| formula | space group | case | method | remark | result | observed |
|---|---|---|---|---|---|---|
| Co4Cu5AgAl4 | P-1 | - | r2SCAN meta-GGA | - | volume 12.1 Å³/atom | - |
| (0001)-oriented Co surface | P6/mmm | 8.0 Å slab | PET-OMat-S (machine-learned potential) | - | surface energy 2.26 J/m2 | Co (Fm-3m): mean surface energy 2.282 J/m² (high temperature, near melting point) |
| Ge$_3$Sb$_2$SeTe$_5$ | P1 | tin substituting for germanium (Sn$_{Ge}$) (site 2 of 3), substituted fraction x = 1/9 | BEEF-vdW | doubtful: it includes the strain energy of another functional's geometry | substitution energy -0.37 eV | - |
| GeS$_2$ | I$\bar{4}$2d | copper substituting for germanium (Cu$_{Ge}$), substituted fraction x = 1/10 | DFT-LDA | doubtful: the moment doesn't fit the electron count, so bands are partly filled on this k-mesh | net spin moment of the cell 0.601 μB; largest spin moment on one atom 0.069 μB | - |
| NiMgP | P6$_3$/mmc | tellurium substituting for phosphorus (Te$_{P}$), substituted fraction x = 1/8 | PET-OMat-S (machine-learned potential) | - | substitution energy 1.08 eV | - |
| GaAl4P4As | Cm | (010) surface, 5.8 Å film | HSE06 hybrid DFT | - | electron affinity 4.91 eV | - |
| Al$_7$Ag$_4$ | P1 | neutral nitrogen in an interstitial position (N$_{i}$), Al-rich limit, 33-atom supercell | DFT (PBEsol) | - | defect formation energy -0.66 eV | - |
| (100)-oriented AlAuTa$_2$ surface | I4/mmm | 5.8 Å slab | HSE06 hybrid DFT | - | calculated band gap 0.00 eV | - |
| IrCo$_3$Ag$_4$Te$_8$ | R$\bar{3}$m | - | r2SCAN meta-GGA | - | energy of formation -0.06 eV/atom | - |
| (110)-oriented Sn$_3$AsTe$_2$ surface | I4/mmm | 9.1 Å slab | HSE06 hybrid DFT | - | work function 4.66 eV | - |
| Mo$_4$BSi | P4/mcc | - | mTASK | - | density of states within about 0.4 eV of the Fermi level 0.623 states/eV per atom | - |
| W$_2$Nb$_2$S$_5$Te$_3$ | P3m1 | - | r²SCAN+D3(BJ) | - | density of states within about 0.4 eV of the Fermi level 0.455 states/eV per atom | - |